DFT results

DFT (PBEsol) predicts that a (001) slab of cubic MgS$_{2}$ (#205) (12.1 Å film) has an electron affinity of 3.3 eV.

optB86b-vdW predicts that a sheet of rhombohedral ZrS$_{2}$ (zirconium disulphide) (#166) (5 layers) has an electron affinity of 5.6 eV.

rMS-RPBEl predicts that a neutral Hf-on-Ti antisite in a sheet of Hf2TiSe6 (36-atom cell) has an electron affinity of 5.0 eV.

r2SCAN+D4 gives a (100) slab of monoclinic In$_{5}$GaSb$_{6}$ (#5) (13.7 Å film) an electron affinity of 4.0 eV.

r2SCAN+rVV10 predicts that the (001) surface of ScGa2AlO6 (C2/c) (10.3 Å film) has an electron affinity of 3.7 eV.

revTPSS gives a (110) slab of tetragonal MgGeN$_{2}$ (magnesium germanium nitride) (#122) (6.6 Å film) an electron affinity of 3.4 eV.

r2SCAN meta-GGA gives a (100) slab of tetragonal Ag$_{2}$GaBS$_{4}$ (#82) (13.7 Å film) an electron affinity of 4.4 eV.

BEEF-vdW predicts that a (110) slab of orthorhombic BaSn$_{2}$Te$_{3}$ (#26) (4.1 Å film) has an electron affinity of 3.6 eV.

HISS gives a (100) slab of orthorhombic YSc$_{2}$N$_{3}$ (#59) (4.9 Å film) an electron affinity of 2.6 eV.

r2SCAN meta-GGA predicts that a (010) slab of monoclinic KBr$_{2}$ (#12) (9.8 Å film) has an electron affinity of 3.9 eV.

r2SCAN meta-GGA gives a (110) slab of monoclinic MgPb$_{4}$Se$_{5}$ (#12) (12.0 Å film) an electron affinity of 3.3 eV.

EV93 predicts that a (11$\bar{2}$0) slab of rhombohedral Mg$_{2}$Pb$_{3}$S$_{3}$Se$_{2}$ (#166) (8.0 Å film) has an electron affinity of 2.5 eV.